Computed values

compound, system, functional, remark, result
clean TiN(100) surface, "reaction Mo(cht)(CO)3 → C10H7MoO3* + H* (by C-H scission, on the surface's metal atoms; Mo(cht)(CO)3 = tricarbonyl(cycloheptatriene)molybdenum) at a full inhibitor layer of acetylacetone (enol) (bound by Hacac → C5H7O2* + ½ H2; 3.4 per nm²), 1.78 nm² cell, gas at 10 Pa", transition-state theory on optB88-vdW//r²SCAN+rVV10, "not checked against measurements; from a constrained structure, not a true saddle; its electronic state is in doubt; the final products' energy is unknown; with estimated vibrations", "log10 of the net rate per site in s⁻¹ at 150 °C, ignoring competing reactions -54.3; log10 of the net rate per site in s⁻¹ at 250 °C, ignoring competing reactions -44.6; log10 of the net rate per site in s⁻¹ at 350 °C, ignoring competing reactions -37.9"
amorphous HfO2 with 6.7 OH/nm², "reaction O-H* + Hf(NMe2)4 → O-Hf(NMe2)3* + HNMe2 (Hf(NMe2)4 = tetrakis(dimethylamido)hafnium) at a full inhibitor layer of pinacolborane (bound by HBpin + H* → BC6H12O2* + H2; 3.3 per nm²), 1.19 nm² cell, gas at 10 Pa", transition-state theory on r²SCAN+rVV10, "not checked against measurements; from a constrained structure, not a true saddle; one patch of a glass that a learned potential made; the final products' energy is unknown; with estimated vibrations", "log10 of the net rate per site in s⁻¹ at 150 °C, ignoring competing reactions -73.6; log10 of the net rate per site in s⁻¹ at 250 °C, ignoring competing reactions -60.5; log10 of the net rate per site in s⁻¹ at 350 °C, ignoring competing reactions -51.7"
clean tungsten (110) surface, "reaction C7H18NO2Si* → C3H8N* + C4H10O2Si* at a full inhibitor layer of (3-aminopropyl)triethoxysilane (bound by APTES → SiC7H18NO2* + C2H5O*; 1.3 per nm²), 1.48 nm² cell", transition-state theory on optB88-vdW//r²SCAN+rVV10, "r2SCAN+rVV10 missed its lab check on layers' densities and losses; faster ways of decomposing weren't searched; the product can fall back, so it assumes a further step that takes 1 s; the products may lie far above their lowest places; with estimated vibrations", "log10 of the net rate per site in s⁻¹ at 150 °C, ignoring competing reactions -1.9; log10 of the net rate per site in s⁻¹ at 250 °C, ignoring competing reactions -1.6; log10 of the net rate per site in s⁻¹ at 350 °C, ignoring competing reactions -1.4; log10 of the net rate per site in s⁻¹ at 450 °C, ignoring competing reactions -1.2"
clean ruthenium (0001) surface, "reaction CH3S* + H2O → MeSH + OH* at a full inhibitor layer of methanethiol (bound by MeSH → CH3S* + ½ H2; 6.3 per nm²), 1.57 nm² cell, gas at 10 Pa", transition-state theory on optB88-vdW//r²SCAN+rVV10, r2SCAN+rVV10 missed its lab check on layers' densities and losses; a higher saddle may lie on the way; the loss may only thin the layer, "log10 of the net rate per site in s⁻¹ at 150 °C, ignoring competing reactions -12.7; log10 of the net rate per site in s⁻¹ at 250 °C, ignoring competing reactions -9.2; log10 of the net rate per site in s⁻¹ at 350 °C, ignoring competing reactions -6.9; log10 of the net rate per site in s⁻¹ at 450 °C, ignoring competing reactions -5.2"
amorphous SiO2 with 4.1 OH/nm², "reaction CCTBA → Co2(CO)5(C6H10)* + CO (CCTBA = dicobalt hexacarbonyl tert-butylacetylene), 1.45 nm² cell, gas at 10 Pa", transition-state theory on rev-vdW-DF2//r²SCAN+rVV10, "this method missed its lab check on sticking probabilities; an approximate top, which may be no true saddle; an unconfirmed saddle; one patch of a glass that a learned potential made; the saddle may be that of another motion; the slab has a lower form; with estimated vibrations", "log10 of the net rate per site in s⁻¹ at 150 °C, ignoring competing reactions -9.3; log10 of the net rate per site in s⁻¹ at 250 °C, ignoring competing reactions -7.7; log10 of the net rate per site in s⁻¹ at 350 °C, ignoring competing reactions -6.5; log10 of the net rate per site in s⁻¹ at 450 °C, ignoring competing reactions -5.6"